Q: What does PW6B95-D3(BJ)//ωB97X-D3(BJ) give for the product complex formed when Al(N(CH₃)₂)3 is protonolyzed by CH₃SH in the gas phase to Al(N(CH₃)₂)2(CH₃S) and HN(CH₃)₂ (singlet state) (remark: not checked against measurements)?
A: The enthalpy at 298 K with respect to the infinitely separated reactants is -132.0 kJ/mol.